DFT results

PbF2 (space group Fm-3m), temperature: 300, carriers: electrons, doping: 19 by r²SCAN → ratio of the best axis's peak power factor with electrons at 300 K by AMSET to the worst axis's at that doping 1.0, peak figure of merit with electrons at 300 K for an assumed lattice 0.42, electrons' deformation potential 4.1 eV, electronic permittivity, as AMSET was given it 3.2, static permittivity, as AMSET was given it 30.7, polar phonon's effective energy 41 meV